Calculations on Mg on Zr's site next to Mg on Zr's site in monoclinic ZrO2 (space group P21/c) (charge -2) with r²SCAN yield a Bader charge of O (one atom 1.2 Å from the defect's centre) of -1.42 e, a Bader charge of O (one atom 1.9 Å from the defect's centre) of -0.73 e, a Bader charge of O (one atom 2.4 Å from the defect's centre) of -1.34 e, a Bader charge of O (one atom 2.7 Å from the defect's centre) of -1.39 e, a Bader charge of O (one atom 2.9 Å from the defect's centre) of -1.35 e and a Bader charge of O (mean over 2 atoms 3.0 Å from the defect's centre) of -1.35 e.
Calculations on a surface O atom (bonded to H and Si, and to Ga of the adsorbate; donating an H bond to O; 0.1 Å below the adsorbate-free surface's top heavy atom) beside intact adsorbed GaI3 on α-cristobalite SiO2(101) slab with single (Q3) silanols at a coverage of 4.9 nm⁻² (surface coverage 0.61 nm⁻²) with r2SCAN on r2SCAN+rVV10 geometries yield a Bader charge of O (ground state) of -1.48 e and a Bader charge of O (with the core hole, counting its charge) of -0.95 e.
Calculations on a N–P defect pair (N_O–P_Si) in zircon-type ZrSiO4 (net charge -2 e) with r²SCAN yield a Bader charge of O (one atom 4.6 Å from the defect's centre) of -1.44 e.
Calculations on a P–vacancy defect pair (P_Si–V_Hf) in zircon-type HfSiO4 (net charge -3 e) with r²SCAN yield a Bader charge of O (mean over 2 atoms 1.4 Å from the defect's centre) of -1.47 e, a Bader charge of O (mean over 2 atoms 2.5 Å from the defect's centre) of -1.44 e, a Bader charge of O (mean over 4 atoms 2.8 Å from the defect's centre) of -1.46 e, a Bader charge of O (mean over 2 atoms 3.9 Å from the defect's centre) of -1.45 e, a Bader charge of Hf (mean over 2 atoms 4.3 Å from the defect's centre) of 2.71 e and a Bader charge of Si (one atom 4.5 Å from the defect's centre) of 3.20 e.
With r2SCAN on r2SCAN+rVV10 geometries, we obtain for an O atom (bonded to C, and to Hf of the surface; O-C 1.17 Å, O-surface Hf 2.45 Å; one of 2 alike) of intact adsorbed dicobalt hexacarbonyl tert-butylacetylene on bare monoclinic HfO2(-111) (coverage 0.76 per nm²) (remark: at best metastable, as a reacted form is lower) a Bader charge of O (ground state) of -1.23 e and a range of the initial-state O 1s shifts over the like atoms (highest less lowest) of 0.14 eV.
Calculations on a surface O atom (bonded to 5 La; 3.2 Å below the adsorbate-free surface's top heavy atom) beside the adsorbed product of the step O-H* + O-Hf(C5H5)(NMe2)2* → (O)2Hf(C5H5)(NMe2)* + HNMe2 (earlier: HfCp(NMe2)3 binds at O-H and loses NMe2 as HNMe2) on hydroxylated hexagonal La2O3(0001), with 10.0 OH per nm² (coverage 0.83 per nm²) with r2SCAN on r2SCAN+rVV10 geometries (remark: one of several forms of this termination; the surface is metastable, as it has a lower form; the product may have lower forms) yield a Bader charge of O (ground state) of -1.40 e.
With r2SCAN on r2SCAN+rVV10 geometries, we obtain for a surface O atom (bonded to Ti; accepting an H bond from O; 0.4 Å below the adsorbate-free surface's top heavy atom) beside reacted Ti(NMe2)4 (turned into C8H25N4Ti (with H from the slab, on O)) on hydroxylated anatase TiO2(001) at a terminal OH coverage of 4.7 nm⁻² (surface coverage 0.78 nm⁻²) (remark: the real surface's full reconstruction is left out; other products may be lower) a Bader charge of O (ground state) of -1.06 e and a Bader charge of O (with the core hole, counting its charge) of -0.67 e.
Calculations on an O atom (in a molecule with no bond to the surface; bonded to C and Si; accepting 2 H bonds from O) of intact adsorbed SiMe3(OMe) on α-Al2O3 (0001) (hydroxylated, bridging OH: 15.3 nm⁻²) (surface coverage 0.73 nm⁻²) with r2SCAN on r2SCAN+rVV10 geometries yield a Bader charge of O (ground state) of -1.39 e, a Bader charge of O (with the core hole, counting its charge) of -0.79 e and an adsorbate's gain of Bader electrons with the core hole (which overstates the charge transfer) of 0.07.
Calculations on an O atom (bonded to 3 Pd of the surface) of adsorbed atomic O on clean Pd(111) surface (surface coverage 0.95 nm⁻²) with r2SCAN on r2SCAN+rVV10 geometries yield a Bader charge of O (ground state) of -0.70 e, a Bader charge of O (with the core hole, counting its charge) of -0.61 e and an adsorbate's gain of Bader electrons with the core hole (which overstates the charge transfer) of 0.91.
Calculations on Cd at the Mg position (Cd_Mg) in magnesium oxide MgO (charge 0, atom: O with 5 Mg at 2.01 to 2.13 Å and 1 Cd at 2.23 Å, 2.2 Å from the defect) with r²SCAN yield a Bader charge of O (ground state) of -1.59 e and a change in the Bader charge of O (from the perfect crystal) of 0.08 e.
Calculations on a Ta–Y defect pair (Ta_Hf–Y_Hf) in hafnium zirconium oxide HfZrO4 (space group Pc, monoclinic) (polar orthorhombic phase, Hf and Zr in alternate (001) planes, charge 0, atom: O with 1 Ta at 1.89 Å, 1 Zr at 2.24 Å and 1 Y at 2.33 Å, 1.9 Å from the defect) with r²SCAN yield a Bader charge of O (ground state) of -1.25 e and a change in the Bader charge of O (from the perfect crystal) of 0.07 e.
With r²SCAN, we obtain for F on O's site next to Hf on Y's site in cubic Y2O3 (space group Ia-3) (charge 0, on the Y site with 6 O at 2.25 to 2.33 Å) a Bader charge of O (one atom 3.6 Å from the defect's centre) of -1.45 e, a Bader charge of Y (one atom 3.7 Å from the defect's centre) of 2.23 e, a Bader charge of O (one atom 3.7 Å from the defect's centre) of -1.45 e, a Bader charge of O (one atom 3.8 Å from the defect's centre) of -1.45 e, a Bader charge of O (one atom 4.1 Å from the defect's centre) of -1.44 e and a Bader charge of Y (one atom 4.5 Å from the defect's centre) of 2.23 e.
With r2SCAN on r2SCAN+rVV10 geometries, we obtain for an O atom (in C5HF6O2; bonded to C) of reacted hexafluoroacetylacetone (enol) (split into C5HF6O2 (on Zn) and H (on O)) on hydroxylated wurtzite ZnO(10-10), with 3.0 terminal OH, 3.0 bridging OH and 3.0 H2O per nm² (coverage 0.75 per nm²) (remark: other products may be lower) a Bader charge of O (ground state) of -1.19 e, a Bader charge of O (with the core hole, counting its charge) of -0.73 e and an adsorbate's gain of Bader electrons with the core hole (which overstates the charge transfer) of 0.15.
Calculations on a surface O atom (bonded to H and Ge, and to Zn of the adsorbate; donating an H bond to O; level with the adsorbate-free surface's top heavy atom) beside reacted ZnEt2 (split into C2H6OZn (with OH from the slab, on O) and C2H5 (on Ge)) on Ge(100)-(2×1), with one OH and one H on each dimer, and every OH on the same side of the row (coverage 0.78 per nm²) with r2SCAN on r2SCAN+rVV10 geometries (remark: other products may be lower) yield a Bader charge of O (ground state) of -1.27 e and a Bader charge of O (with the core hole, counting its charge) of -0.81 e.
Calculations on a vacancy of Ge next to interstitial H in alpha-quartz GeO2 (space group P3121) (charge -3) with r²SCAN yield a Bader charge of O (one atom 2.1 Å from the defect's centre) of -1.27 e, a Bader charge of O (one atom 2.2 Å from the defect's centre) of -1.22 e, a Bader charge of O (one atom 2.5 Å from the defect's centre) of -1.22 e, a Bader charge of O (one atom 2.6 Å from the defect's centre) of -1.22 e, a Bader charge of Ge (one atom 3.3 Å from the defect's centre) of 2.44 e and a Bader charge of Ge (mean over 2 atoms 3.4 Å from the defect's centre, the lower in value of 2 sorts there) of 2.43 e.
With r²SCAN, we obtain for an added O atom (bonded to 5 Ti at 2.08 to 2.24 Å; in the electrode's outer plane against the amorphous HfO2) at O on N's site (in the electrode's outer plane against the amorphous HfO2) in a stack of a-HfO2/a-SiO2 capacitor with TiN(001) top and bottom electrodes and an extra 1.7 O atoms per nm² (remark: one small model of the interface; the stack has a lower, rebuilt form) a Bader charge of O (ground state) of -1.39 e.